Simulation summary

RhSi (Pnma), Au migration by the vacancy mechanism, on Rh's site, paired with a vacancy of Rh, axes b < a < c | optB86b-vdW on r2SCAN geometries (remark: the same calculation in r2SCAN missed its lab check; an upper bound) | Q at fixed vacancy concentration: 2.63 eV
gaseous Ru(OOH)F4 | r2SCAN-D4//ωB97X-D3(BJ) | doublet–quartet energy difference E(doublet) − E(quartet): 8.8 kJ mol⁻¹
SiC (polytype 3C, space group F-43m, dopant Ti, C-site dopant occupancy 3.12%, concentration 1.5×10²¹ cm⁻³), periodic dopant array, charge state q = 0, cell fixed to the undoped r2SCAN lattice, local symmetry 3m, no SOC | HSE06 on r2SCAN geometries (remark: not checked against measurements) | computed mean energy of the lowest Ti d level in the gap (above the valence band edge): 1.27 eV | computed bottom of the lowest Ti d level in the gap (above the valence band edge): 1.08 eV | computed top of the lowest Ti d level in the gap (above the valence band edge): 1.42 eV | filling of the lowest Ti d level in the gap: 100 % | share on Ti of the lowest Ti d level in the gap: 45 %
In-Ga-Zn oxide (amorphous, 2:1:3 metal atomic ratio), O atom (bonded to 2 In and 2 Zn; 3.45 Å from the defect) at interstitial H (charge -1; as a hydroxyl; nearest metals Zn at 2.6 Å, Zn at 2.6 Å, In at 2.6 Å, In at 2.8 Å and In at 2.8 Å) | r²SCAN (remark: not checked against measurements; a learned potential made the glass; it may ionize in a larger cell; metals trap two of the electrons, and in HSE06 such forms are almost never as stable as charge +1; includes a lasting rearrangement of the glass; without the cell's charged background, about 0.2 eV higher per unit of positive charge; with the core hole its sign may differ) | O 1s binding energy shift in the initial-state approximation, relative to the O mean in the pristine film: 0.22 eV | initial-state ΔBE(O 1s) vs. the same atom without the defect: 0.11 eV
In-Ga-Zn oxide (amorphous, 4:1:1 metal atomic ratio), Ga atom (bonded to 5 O; 3.94 Å from the defect) at an O vacancy holding one H (charge +1; as H on metal; the missing O was bonded to 2 In and 1 Ga; nearest metals Ga at 1.7 Å, In at 2.4 Å, In at 2.6 Å, In at 3.3 Å and In at 3.6 Å) | r²SCAN (remark: not checked against measurements; a learned potential made the glass; without the cell's charged background, about 0.2 eV higher per unit of positive charge; with the core hole its sign may differ) | Ga 1s binding energy shift in the initial-state approximation, relative to the Ga mean in the pristine film: 0.20 eV | initial-state ΔBE(Ga 1s) vs. the same atom without the defect: 0.05 eV
amorphous ternary oxide containing indium and zinc in a mole ratio of 1 to 1, In atom (bonded to 6 O; 2.72 Å from the defect) at interstitial H (charge -1; as a hydroxyl; nearest metals In at 2.6 Å, In at 2.7 Å, In at 3.2 Å, In at 3.2 Å and In at 3.4 Å) | HSE06 on r2SCAN geometries (remark: such values missed their lab check, which had only other elements; a learned potential made the glass; it may ionize in a larger cell; metals trap two of the electrons, and in HSE06 such forms are almost never as stable as charge +1) | ¹¹⁵In quadrupolar coupling constant C_Q: -186 MHz
gaseous C15H39N4SbSi3 (SMILES C[Si](C)(C)[N]1CCN2CC[N]([Si](C)(C)C)[Sb]1[N]([Si](C)(C)C)CC2), of the crystal in space group R$\bar{3}$, Z = 2 (primitive cell) | rev-vdW-DF2 | dipole moment: 0.57 D | smallest harmonic vibrational wavenumber ν̃_min: 24 cm⁻¹ | ⟨Sb–N⟩: 2.079 Å | ⟨Si–N⟩: 1.741 Å | ⟨Si–C⟩: 1.884 Å
hexagonal 2H-MoS$_{2}$ (P63/mmc) with S sites 1% occupied by O (3.7×10²⁰ dopants/cm³), layered bulk crystal, periodic neutral dopants, pristine r2SCAN+rVV10 cell, no SOC | LAK on r2SCAN+rVV10 geometries (remark: the same calculation in HSE06 missed its lab check) | computed change in E$_{g}$ with doping (host-like valence edge to host-like conduction edge): 0.002 eV
the aqueous cleavage of the Ge-H bond of Ge(GeH3)(SiH3)2-H (a cluster model of SiGe) by HF, 3 further explicit waters, etchant at 1 mol/L, direct path with no adduct | ωB97M-V/SMD//B3LYP-D4 (remark: this method missed its lab check; ωB97M-V's barriers for Ge and SiGe are far above those from measured etch rates) | gas-phase electronic contribution to the activation free energy at 25 °C: 188.7 kJ mol⁻¹ | implicit solvation contribution to the free energy barrier at 25 °C: -79.4 kJ mol⁻¹ | ΔZPE‡ at 25 °C: -7.2 kJ mol⁻¹ | thermal enthalpy part of the Gibbs energy barrier at 25 °C: 3.8 kJ mol⁻¹ | entropic barrier −TΔS‡ at 25 °C: 43.5 kJ mol⁻¹
bare tetragonal SrTiO3(001), SrO-ended, ordered monolayer of the sulfonic acid C18H38O3S (R-SO3H → RSO3* + H*, R = octadecyl, H* on a surface anion), areal density 4.95 nm⁻², 3-molecule supercell | BEEF-vdW on rev-vdW-DF2 geometries (remark: this kind of calculation missed its lab check; such changes were mostly too negative) | WF shift vs. uncoated substrate (flat-band vacuum-level step): 2.12 eV
hafnon (hafnium orthosilicate), vanadium substituting for Hf, charge -2, spin 3/2, about C2v symmetry, nucleus: O with 1 Si at 1.59 Å and 1 Hf at 2.00 Å, 2.74 Å from the atom with the most spin, mean of 2 alike | DD-PBE0 on HSE06 geometries | a$_{iso}$(¹⁷O): -5.69 MHz | anisotropic part b of the ¹⁷O hyperfine interaction (A∥ = a$_{iso}$ + 2b): -0.96 MHz | ¹⁷O quadrupolar coupling constant C$_{Q}$: -3.72 MHz | N↑ − N↓ in the atom's Voronoi cell: 0.021 electrons
amorphous ternary oxide containing gallium and zinc in a mole ratio of 1 to 2, Zn atom (bonded to 4 O; 3.16 Å from the defect) at interstitial H (charge -1; as H on metal; nearest metals Ga at 1.6 Å, Ga at 2.4 Å, Zn at 3.0 Å, Zn at 3.2 Å and Zn at 3.3 Å) | LAK on r2SCAN geometries (remark: such values missed their lab check; a learned potential made the glass; usually not the lowest form at this charge; includes a lasting rearrangement of the glass) | ⁶⁷Zn C_Q: 15.4 MHz
regular Si atom (as a self-trapping site) near the interface of amorphous SiO2 on amorphous InGaZnO4, 0.4 Å into the amorphous SiO2 from interface 2, at a site bonded to 4 O, Fermi level at the VBM of amorphous InGaZnO4 | HSE06 (remark: one site in one model; not checked against measurements) | formation energy relative to the as-built neutral site at charge 0: 0.00 eV
clean Si$_{0.5}$Ge$_{0.5}$(100)-p(2×2) with buckled dimers, C atom (in CH3; bonded to 3 H, and to Si of the surface) of reacted AlMe2Cl (split into CH3AlCl (on Ge and Si) and CH3 (on Si)), at a coverage of 0.82/nm² | PBEsol ΔSCF on r2SCAN+rVV10 geometries (remark: its lab check passed, but had no case like this; one random arrangement of the alloy; other products may be lower) | E$_{B}$(C 1s) (adsorbate-free surface E$_{vac}$ = 0, calibrated to one experimental line): 288.83 eV
cubic cobalt monosilicide (CoSi) (P2$_{1}$3), suspended (111)-oriented film, 0.76 nm in thickness,, 12 atomic layers, inequivalent faces, top face Co-terminated and cut 0.71 Å above the next Si layer, ordered F overlayer of 3 atoms/nm² on the top face, T = 300 K, transport along [10$\bar{1}$] | PBEsol on rescaled r2SCAN geometries (remark: not checked against measurements; functionals differ widely on its moments) | G$_{ball}$/W: 2.99 G₀/nm | conductance per unit cross-section in the ballistic limit: 0.305 ×10¹⁵ S/m² | ratio of ballistic conductance per cross-sectional area to that of the bulk: 4.01 | fraction of bulk conductivity at the same constant scattering time: 3.01 | ratio of majority-spin to total ballistic conductance: 45 % | ballistic conductance normalized to the clean-film value in the same crystallographic direction: 1.09
triclinic ordered GeSe$_{0.75}$S$_{0.25}$ (P$\bar{1}$), Sb substituting for S (Sb$_{\mathrm{S}}$), chemically ordered alloy | r2SCAN+rVV10 with HSE06 band edges (remark: a further charge may be stable; this method missed its lab check) | highest stable charge q: 0.00 e | minimum stable charge state: -1 e
amorphous ternary oxide containing indium and zinc in a mole ratio of 1 to 5, In atom (neighbours O at 2.06, 2.14, 2.14 and 2.27 Å; H at 1.81 Å; nearest metal Zn at 3.00 Å; 1.81 Å from the defect) at an O vacancy holding one H (charge 0; as H on metal; the missing O was bonded to 3 In; nearest metals In at 2.1 Å, In at 2.2 Å, In at 2.8 Å, In at 3.5 Å and Zn at 3.6 Å) | r²SCAN (remark: not checked against measurements; a learned potential made the glass; it may ionize in a larger cell; this method's Ga and In couplings were 30 to 70% too small in two measured radicals; the isotropic part lacks core polarization; this form is never the stable one in HSE06) | isotropic hyperfine interaction with the indium-115 nucleus: -27.3 MHz | weakest principal hyperfine coupling to the indium-115 nucleus: -15.3 MHz | intermediate-magnitude principal value of the ¹¹⁵In hyperfine tensor: -32.7 MHz | ¹¹⁵In hyperfine interaction along the principal axis of strongest coupling: -34.0 MHz
amorphous InGaZnO$_{4}$ surface at a coverage of 6.9 OH per nm², surface O atom (bonded to H and In, and to Hf of the adsorbate; 0.2 Å above the adsorbate-free surface's top heavy atom) beside the adsorbed product of the step O-HfCl3* + H2O → O-HfCl2(OH)* + HCl (earlier: HfCl4 binds at O-H and loses Cl as HCl), at a coverage of 0.86/nm² | r2SCAN on r2SCAN+rVV10 geometries (remark: one small patch, and a learned potential made the glass; the surface is metastable, as it has a lower form; the product may have lower forms) | Q$_{Bader}$ of O (ground state): -1.32 e | O Bader charge (core-hole state, incl. hole charge): -0.83 e
regular O atom (as a self-trapping site) near the interface of SiO2 on the polar faces of 4H-SiC, depth 0.9 Å in a-SiO$_{2}$ from interface 1, on Si-face 4H-SiC (0001), site with 2 Si bonds | HSE06 (remark: one site in one model) | spin-only total magnetic moment of the supercell, charge state 0: 0.00 Bohr magnetons
ordered Hf$_{0.5}$Zr$_{0.5}$O$_{2}$ (Pc), complex formed by C substituting for O and F substituting for O (C$_{\mathrm{O}}$–F$_{\mathrm{O}}$), polar orthorhombic phase, Hf and Zr in alternate (001) planes, charge -2, spin 1/2, on the O site with 1 Hf and 2 Zr at a mean 2.11 Å and the O site with 2 Hf and 2 Zr at a mean 2.19 Å, about C1 symmetry, nucleus: O with 2 Zr at 2.01 to 2.20 Å and 1 Hf at 2.08 Å, 2.2 Å from the atom with the most spin | r2SCAN on HSE06 geometries (remark: in a test radical the isotropic part was over 25% off the all-electron value) | a$_{iso}$(¹⁷O): -9.57 MHz | anisotropic part b of the ¹⁷O hyperfine interaction (A∥ = a$_{iso}$ + 2b): -3.64 MHz
oxygen interstitial near the heterointerface of an amorphous HfO$_{2}$ film on amorphous In$_{2}$O$_{3}$, 3.0 Å from interface 2 in a-HfO$_{2}$, coordinated by 3 Hf and 1 O in the 0 charge state and by 3 Hf in the -2 charge state | HSE06 (remark: one site in one model) | spin-only total magnetic moment of the supercell, charge state -2: 0.00 Bohr magnetons | nearest-neighbor distance of the O atom, to Hf, charge state -2: 2.068 Å | IAO partial charge on O (charge state -2): -0.78 e
the transition state of the gas-phase protolysis Ru(acac)2(CO)2 + HI → Ru(acac)I(CO)2 + Hacac, singlet path; Hacac: acetylacetone (enol), acac: acetylacetonate | ωB97X-V | magnitude of the imaginary vibrational frequency: 109 cm⁻¹ | net charge of the first reactant fragment from Hirshfeld population analysis: 0.33 e
a single Sn adatom on Ru(10-10) | transition-state theory on PBEsol (remark: the same calculation in r2SCAN+rVV10 missed its lab check on barriers) | surface-diffusion hop rate per path, second-lowest-barrier direction, 25 °C: 5.2e-08 s⁻¹ | surface-diffusion hop rate per path, second-lowest-barrier direction, 100 °C: 0.00045 s⁻¹ | surface-diffusion hop rate per path, second-lowest-barrier direction, 250 °C: 14 s⁻¹ | surface-diffusion hop rate per path, second-lowest-barrier direction, 400 °C: 4200 s⁻¹
atomic H adsorbed on Al-terminated RuAl(100) precovered with 1.9 dmbd per nm², 1.61 nm² cell, dmbd: 2,3-dimethylbutadiene | rev-vdW-DF2 | net atoms-in-molecules (AIM) charge of the adsorbate: -0.41 e | change in work function due to adsorption: -0.02 eV | upper end of the adsorbate's harmonic vibrational spectrum: 1929 cm⁻¹
R3m-phase InGaZnO$_{4}$ doped on the Zn site at Mn/(Mn + Zn) = 11.1 at.% (1.4×10²¹ Mn atoms/cm³), non-SOC calculation, crystal with distinct Ga and Zn layers, ordered array of charge-neutral dopants, undoped lattice constants from r2SCAN | TASK on r2SCAN geometries (remark: not checked against measurements; the valence band edge is ill-defined) | computed mean energy of the third-lowest majority-spin in-gap impurity band relative to the VBM: 1.53 eV | computed bottom of the third-lowest majority-spin impurity band in the gap (above the valence band edge): 1.50 eV | computed top of the third-lowest majority-spin impurity band in the gap (above the valence band edge): 1.55 eV | occupation of the third-lowest majority-spin in-gap impurity band: 100 % | share on Mn of the third-lowest majority-spin impurity band in the gap: 69 % | share on Mn's neighbors of the third-lowest majority-spin impurity band in the gap: 19 %
B out-diffusion at the Si/Ti-terminated TiSi(210) surface, axes b < c < a, 1.0 B atoms/nm², from its most stable site up to 2.15 Å deep to that on the surface | BEEF-vdW on rescaled rev-vdW-DF2 geometries (remark: not checked against measurements; run without spin, though it may be magnetic; a host atom moved far off its site; the saddle leads to a state with a displaced host atom) | overall electronic energy barrier (w/o ZPVE): 2.09 eV
pristine monoclinic HfO$_{2}$(001), surface O atom (bonded to 2 Hf, and to Hf of the adsorbate; 0.1 Å above the adsorbate-free surface's top heavy atom; one of 2 alike) beside intact adsorbed HfCp(NMe2)3, at a coverage of 0.95/nm² | r2SCAN on r2SCAN+rVV10 geometries (remark: the surface is metastable, as it has a lower form; partly dissociated, with a bond stretched by over 18%; a bond of the surface opens) | Q$_{Bader}$ of O (ground state): -1.32 e | O Bader charge (core-hole state, incl. hole charge): -0.80 e | spread of the O 1s initial-state shifts across like atoms (highest minus lowest): 0.20 eV
F/AlN(0001) at θ = 0.75 F per surface Al, surface Al atom (bonded to F and 3 N; 1.8 Å below the adsorbate-free surface's top heavy atom; Al-F 1.66 Å, Al-N 1.87 to 1.90 Å; one of 2 alike) beside intact adsorbed AlCl3, at a coverage of 1.00/nm² | HSE06 ΔSCF on r2SCAN+rVV10 geometries (remark: its lab check passed, but had no case like this; the slab has an unscreened polarization field; partly dissociated, with a bond stretched by over 18%; the slab's own field lowers the top's lines by roughly 0.55 eV against the substrate's; at best metastable, as a reacted form is lower; a bond of the surface opens) | Al 2p3/2 BE shift from the substrate signal: -0.48 eV
clean (111) surface of aluminum, O atom (in C4H10AlO; bonded to C and Al, and to Al of the surface) of the adsorbed product of the step AlMe2(OiPr) → AlMe(OiPr)* + Me*, at a coverage of 0.91/nm² | RPBE ΔSCF on r2SCAN+rVV10 geometries (remark: its lab check passed, but had no case like this; the product may have lower forms) | O 1s core-level binding energy (CLBE, Fermi-level reference, aligned to one measured peak): 532.17 eV
the reaction cyclo[C(O)CH2CH2CHCHCH2CH2CH]* + O* → cyclo[C(O)CH2CH2CCHCH2CH2CH]* + OH* on Pt(111) | r2SCAN+rVV10//rev-vdW-DF2 (remark: the same calculation in rev-vdW-DF2 missed its lab check) | E$_{act}$ vs. separately adsorbed reactants: 1.26 eV
H$_{3}$PO$_{4}$-promoted aqueous-phase hydrolysis of the Si-N linkage in the SiF$_{3}$-NHSi(CH$_{3}$)$_{3}$ cluster representing SiCN, 1 M etchant, 3 more waters treated explicitly, associative channel | ωB97M-V/C-PCM//B3LYP-D4 (remark: this method missed its lab check) | ΔG(INT3, adduct) vs. separated reactants at 25 °C: -34.0 kJ mol⁻¹ | TS4 free energy relative to the separate reactants at 25 °C (Si-O breaks, 2 H transfers): 33.1 kJ mol⁻¹ | relative Gibbs energy of intermediate 4 (adduct, 25 °C, separated reactants taken as zero): 1.5 kJ mol⁻¹ | ΔG(TS5, Si-N breaking) at 25 °C relative to separated reactants: 17.1 kJ mol⁻¹ | product-complex free energy at 25 °C, referenced to the free reactants: -51.6 kJ mol⁻¹
the third transition state in the aqueous cleavage of the Si-Sb bond of SiH2(OH)-SbH2 (a cluster model of antimony-doped silicon) by acid hydrolysis with H3O⁺, 3 further explicit waters, etchant at 1 mol/L, associative path; at this point: Si-Sb breaks and H transfer | B3LYP-D4/C-PCM | Si–Sb distance to the leaving group: 2.898 Å | magnitude of the imaginary vibrational frequency: 153 cm⁻¹